According to GGA-PBEsol, tetragonal Sr₂HfTiO₆ (#123) (uniaxial [110] strain of +1.5%, laterally clamped) has an E_strained − E_unstrained of 2.868 meV/atom and a uniaxial stress σ (positive in tension) of 4.980 GPa. According to B3LYP, orthorhombic hafnium zirconate (HfZrO₄) (#59) has a theoretical minimum direct band gap of 6.203 eV.